* amorphous HfO2 with 6.7×10¹⁴ OH/cm², reaction O-[C3H9Si]* + ZnEt2 → O-ZnEt* + [C3H9Si]Et (ZnEt2 = diethylzinc) at a full inhibitor layer of (dimethylamino)trimethylsilane (bound by SiMe3(NMe2) + H* → SiC3H9* + C2H7N; 2.5 per nm²), surface cell area 1.19 nm²: r2SCAN+rVV10 (remark: one patch of a glass that a learned potential made) reacting Si-C distance at the transition state 2.17 Å, reacting Zn-O distance at the transition state 2.12 Å, reacting Si-O distance at the transition state 1.84 Å, reacting Zn-C distance at the transition state 2.31 Å
* clean (0001) surface of ruthenium, reaction Ru(tmm)(CO)3 → Ru(tmm)(CO)2* + CO* (Ru(tmm)(CO)3 = tricarbonyl(trimethylenemethane)ruthenium) at a full inhibitor layer of 1,3-diisopropylimidazol-2-ylidene (bound by IiPr → C9H15N2* + ½ H2; 1.9 per nm²), 1.57 nm² supercell, gas pressure 10 Pa: transition-state theory on r2SCAN+rVV10 (remark: not checked against measurements; a higher saddle may lie on the way; a spectator ligand has slipped on or left its metal; from a constrained structure, not a true saddle; the inhibitors move aside, over an unknown barrier; with estimated vibrations) log10 of the prefactor of the reaction from the adsorbed state in s⁻¹ (250 °C) 12.5, log10 of the rate constant of the reaction from the adsorbed state in s⁻¹ (250 °C) -1.7
* O-Ru(C5H5)(CO)2*-bearing amorphous Ta2O5 (4.7 OH per nm²) from O-H* + Ru(C5H5)(C2H5)(CO)2 → O-Ru(C5H5)(CO)2* + C2H6, H2 adsorbed, surface cell area 1.27 nm²: r2SCAN+rVV10 (remark: not checked against measurements; one patch of a glass that a learned potential made; the slab has a lower form) molecular adsorption energy (negative if bound) -0.08 eV
* clean (110) surface of tungsten, tris(cyclopentadienyl)lanthanum adsorbed on a full inhibitor layer of (dimethylamino)trimethylsilane (bound by SiMe3(NMe2) → SiC5H14N* + ½ H2; 2.0 per nm²), less one molecule per cell,, surface cell area 1.48 nm²: transition-state theory on r2SCAN+rVV10 (remark: not checked against measurements; with estimated vibrations) Arrhenius activation energy of molecular desorption (250 °C) 2.73 eV, log10 of the prefactor of molecular desorption in s⁻¹ (250 °C) 19.6, log10 of the rate constant of molecular desorption in s⁻¹ (150 °C) -12.9, log10 of the rate constant of molecular desorption in s⁻¹ (250 °C) -6.7, log10 of the rate constant of molecular desorption in s⁻¹ (350 °C) -2.5